First-principles data

r2SCAN+rVV10 gives Pt substituting for Au in Au3Cu (Pm-3m) (1 in 24) an electronic density of states near the Fermi level (within about 0.4 eV) of 0.265 states/eV per atom.
hybrid DFT (HSE06) predicts that Mn_Sb in rhombohedral Y8Sb3Te4S (No. 166) (1 in 6) has an electronic density of states near the Fermi level (within about 0.4 eV) of 0.343 states/eV per atom.